## BaCuIr (C2/m)
HSE06 results
DOS near E_F (about ±0.2 eV): 0.225 states/eV per atom

## RhPt2 (I41/amd), (001) surface, 5.8 Å film
HSE06 results
DOS near E_F (about ±0.2 eV): 1.163 states/eV per atom

## Ga (Cmcm), (010) surface, 16.0 Å film
r2SCAN results
DOS near E_F (about ±0.2 eV): 0.364 states/eV per atom

## Au4In2SbSn (I4/mmm)
r2SCAN results
remark: doubtful
DOS near E_F (about ±0.2 eV): 0.306 states/eV per atom

## HfPd2Au (P4/mmm), (110) surface, 12.1 Å film
r²SCAN+SOC results
DOS near E_F (about ±0.2 eV): 0.378 states/eV per atom

## delta-Pd2Al3 (P-3m1), (10-10) surface, 7.3 Å film
PBEsol results
DOS near E_F (about ±0.2 eV): 0.346 states/eV per atom

## L10 RhV(101), 6.5 Å thick layer
rev-vdW-DF2 results
DOS near E_F (about ±0.2 eV): 1.295 states/eV per atom

## Nb5Ni(100) (Cmmm), 9.1 Å thick layer
PBEsol results
DOS near E_F (about ±0.2 eV): 1.189 states/eV per atom

## Ga2Hf2Pt(001) (C2/m), 8.6 Å thick layer
SG4 results
DOS near E_F (about ±0.2 eV): 0.629 states/eV per atom

## Nb2MoZn (P4/mmm), (110) surface, 11.5 Å film
LDA results
DOS near E_F (about ±0.2 eV): 0.780 states/eV per atom

## Ag5BiMg4(110) (P4/mmm), 4.8 Å thick layer
HLE17 results
remark: doubtful
DOS near E_F (about ±0.2 eV): 0.415 states/eV per atom

## GeNi4Si(100) (Pmn21), 3.7 Å thick layer
EV93 results
DOS near E_F (about ±0.2 eV): 1.003 states/eV per atom

## Th2Al2C3 (Pnnm), (010) surface, 11.5 Å film
PBEsol results
DOS near E_F (about ±0.2 eV): 0.226 states/eV per atom

## CeCoGe3, slab cut parallel to the (100) plane, roughly 11 angstroms thick
r2SCAN results
DOS near E_F (about ±0.2 eV): 1.069 states/eV per atom

## tetragonal BW(100), 4.7 Å thick layer
r2SCAN results
DOS near E_F (about ±0.2 eV): 0.517 states/eV per atom

## CoMoNi2, slab cut parallel to the (001) plane, approximately 8 Å in thickness, {0001}-oriented in the parent hexagonal frame, platinum in place of the outermost cobalt
r2SCAN results
DOS near E_F (about ±0.2 eV): 0.765 states/eV per atom

## Al2H2Sr (P-3m1)
vdW-DF2 results
DOS near E_F (about ±0.2 eV): 0.043 states/eV per atom

## CoCrMnSi (F-43m)
WC results
remark: doubtful
DOS near E_F (about ±0.2 eV): 0.268 states/eV per atom
average v_F: 1.411 10⁵ m/s
degree of spin polarisation around E_F: 83.48 %
maximum spin magnetic moment on a single atom: 2.584 μ_B

## N5Sc4Zr(010) (Immm), 6.7 Å thick layer
HSE06 results
DOS near E_F (about ±0.2 eV): 0.147 states/eV per atom

## AgCo5Ti4(110) (P4/mmm), 6.3 Å thick layer
r2SCAN results
DOS near E_F (about ±0.2 eV): 0.785 states/eV per atom

## NbPdTiZn(110) (P4mm), 5.9 Å thick layer
MVS results
DOS near E_F (about ±0.2 eV): 0.819 states/eV per atom

## tetragonal Al3CePd(100), 8.5 Å thick layer
MS-PBEl results
DOS near E_F (about ±0.2 eV): 1.608 states/eV per atom

## CuSc3Si2Zn3(10-10) (P-62m), 5.5 Å thick layer
PBEsol results
DOS near E_F (about ±0.2 eV): 0.608 states/eV per atom

## TiNb, (110) film, about 10 Å thick, with Ga for the outermost Nb
r2SCAN results
DOS near E_F (about ±0.2 eV): 1.059 states/eV per atom

## Ga2Rh3V(110) (P4/mmm), 8.0 Å thick layer
HSE12s results
DOS near E_F (about ±0.2 eV): 0.448 states/eV per atom

## AgTi3(100) (P4/nmm), 4.3 Å thick layer
r2SCAN results
remark: doubtful: the cell's symmetry or starting geometry may have kept it from a lower structure
DOS near E_F (about ±0.2 eV): 1.167 states/eV per atom

## Au3InSb2 (I4/mmm)
vdW-DF results
DOS near E_F (about ±0.2 eV): 0.412 states/eV per atom

## ZrNbSb (Pnma), (100) surface, 3.7 Å film
optB88-vdW results
remark: doubtful
DOS near E_F (about ±0.2 eV): 1.097 states/eV per atom

## Co2MgZr3(101) (P4/mmm), 8.8 Å thick layer
PBEsol results
DOS near E_F (about ±0.2 eV): 1.092 states/eV per atom
degree of spin polarisation around E_F: -6.00 %
maximum spin magnetic moment on a single atom: 0.705 μ_B

## Al4Pu(100) (Imma), 4.4 Å thick layer
PBEsol results
remark: not the ground state
DOS near E_F (about ±0.2 eV): 1.700 states/eV per atom
degree of spin polarisation around E_F: 65.80 %
maximum spin magnetic moment on a single atom: 5.074 μ_B

## Fe2MoPt3(110) (P4/mmm), 5.7 Å thick layer
r2SCAN results
DOS near E_F (about ±0.2 eV): 0.805 states/eV per atom
degree of spin polarisation around E_F: -40.44 %
maximum spin magnetic moment on a single atom: 3.443 μ_B

## Ag2Ba3Zn4(110) (C2/m), 8.6 Å thick layer
BEEF-vdW results
DOS near E_F (about ±0.2 eV): 0.692 states/eV per atom